barium ruthenate [P63mc], ε_biax = +3% in the (10-10) plane, all other strains zero
functional: SOGGA
electronic DOS in a window of about ±0.2 eV centered on the Fermi energy: 0.656 states/eV per atom

WTiZr2N4 [C2/m]
functional: rMS-RPBEl
electronic DOS in a window of about ±0.2 eV centered on the Fermi energy: 0.282 states/eV per atom